Calculated properties

With Stillinger-Weber (force field), we obtain for orthorhombic HgZn2S3 [Fdd2] (remark: without LO-TO splitting) a highest Γ-point phonon frequency of 459 1/cm.

With PBEsol, we obtain for orthorhombic K2PdF3Br [Amm2] (remark: without LO-TO splitting) a highest Γ-point phonon frequency of 513 1/cm.